Task: estimate the LDA result for NbAs2 (C2/m) (+1.5% shear strain between [010] and [100]).
Answer: energy relative to the unstrained cell 1.065 meV/atom and shear stress 1.307 GPa

Task: estimate the r2SCAN result for KLaSn2O6 (P4/mmm) (at 7.5 GPa).
Answer: volume 12.9 Å³/atom

Task: estimate the PW91 result for LuPdZnAl (F4̄3m).
Answer: density of states within about 0.2 eV of the Fermi level 0.405 states/eV per atom, mean Fermi velocity 6.349 10⁵ m/s, elastic constant C11 130.9 GPa and elastic constant C12 96.17 GPa

Q: What does LDA give for ScLuO₃ (P3m1) (+1.6% equibiaxial strain in (0001))?
A: The energy relative to the unstrained cell is 5.600 meV/atom and the mean in-plane stress, positive in tension is 4.897 GPa.